GGA-PBE predicts that the neutral N vacancy (VN) (next to 4 Ti and 2 Zr) in ordered Zr₀.₅Ti₀.₅N (P4/mmm, no. 123) (32-atom cell, from the pure elements) has an energy of formation of 2.51 eV.